Computed values

short-circuited TiN(111)/Hf$_{0.5}$Zr$_{0.5}$O$_{2}$(001)/TiN(111) capacitor with a polar Pca2_1 film and Ti-terminated electrodes, 8 cation planes thick, ordered alloy, rock-salt TiN strained to fit the film, single domain, polarization counted from cubic fluorite, with Sn in place of all the outermost cations at its top interface, polarized toward the top interface by PBEsol with a finer k-mesh on r2SCAN+rVV10 geometries (remark: the same calculation in HSE06 missed its lab check; an interface reacted) → electron barrier Φ$_{e}$ at the interface with negative bound polarization charge 0.83 eV, electron SBH at the interface on the head side of the polarization vector 1.59 eV, E$_{F}$ − E$_{V}$ at the interface that the polarisation points away from 3.25 eV, hole Schottky barrier height with polarization pointing toward the interface 2.49 eV